{"formula": "alpha-quartz SiO2", "sg": "P3221", "case": "S on O's site next to interstitial O, charge +1, spin 1/2, about C1 symmetry, nucleus: S with 1 O at 1.57 Å and 1 Si at 2.17 Å, part of the defect and with the most spin", "xc": "PBEsol on HSE06 geometries", "remark": "the isotropic part lacks core polarization", "A_iso(³³S) [MHz]": 12.3, "³³S axial hyperfine coupling constant b (where A∥ = a + 2b) [MHz]": 68.9}